compound  case  functional  remark  ³¹P Fermi contact hyperfine constant [MHz]  b(³¹P) (A∥ = a + 2b) [MHz]
zincblende gallium(III) phosphide  missing gallium atom, charge -1, spin 1, about C3v symmetry, nucleus: P with 3 Ga at 2.34 to 2.36 Å, with the most spin, mean of 3 alike  PBEsol on HSE06 geometries  the isotropic part lacks core polarization; in a test radical the isotropic part was over 25% off the all-electron value  190  57.3